Calculated properties

r²SCAN+rVV10 run on NbBiO4 in I41/amd finished: calculated E_gap = 3.1 eV [experiment: NbBiO4 (phase not stated): band gap 2.6 eV]
DFT (r2SCAN) run on CuDyGe2 in Cmcm finished: ρ = 8.47 g/cm³, energy relative to competing phases = 49 meV/atom, DOS at the Fermi level = 0.20 per eV per atom
DFT (PBE) run on TaNa3S4 in R3c finished: calculated Eg (direct) = 2.30 eV
r²SCAN+U run on Mg2FeO4 in I41/amd finished: ρ = 3.84 g/cm³, energy relative to competing phases = 145 meV/atom, DOS at the Fermi level = 0.41 per eV per atom
DFT (PBE) run on orthorhombic BaBr2 finished: total magnetic moment per atom = 0.0 μ_B/atom
DFT (PBE) run on BaMgS2O8 in C2/m finished: volume per atom = 15 Å³ per atom
r²SCAN+rVV10 run on Pb3Tl4Te2Se3 in R-3m finished: ρ = 8.23 g/cm³, energy relative to competing phases = 34 meV/atom, crystal binding energy relative to isolated atoms = 3.12 eV/atom
DFT (r2SCAN) run on CoLuGe2 in Cmcm finished: volume per atom = 17 Å³ per atom